## (111) face of bare copper, ordered monolayer of the thiol C8H18S (R-SH → RS* + ½ H2, R = octyl), 5.21 molecules per nm², 2 per cell
rev-vdW-DF2 results
remark: without the metal adatoms that real thiolates bind
number of gauche defects in the chains: 0 per cell
average number of bonds formed with the substrate: 3 per molecule
mean S_ads–Cu_surf bond length: 2.40 Å

## bare Mo(110), ordered monolayer of the phosphonic acid C12H27O3P (R-PO(OH)2 → RPO3* + H2, R = dodecyl), 3.58 molecules per nm², 1 per cell
rev-vdW-DF2 results
number of gauche defects in the chains: 0 per cell
average number of bonds formed with the substrate: 5 per molecule
mean O_ads–Mo_surf bond length: 2.25 Å

## clean α-Al2O3(0001) surface, ordered monolayer of the phosphonic acid C11H23O3P (R-PO(OH)2 → RPO3H* + H*, R = undec-10-enyl, H* on a surface anion), 5.11 molecules per nm², 1 per cell
rev-vdW-DF2 results
remark: protons moved, so the layer isn't quite the equation's product; includes a rearrangement of the surface
number of gauche defects in the chains: 0 per cell
average number of bonds formed with the substrate: 3 per molecule
mean O_ads–Al_surf bond length: 1.84 Å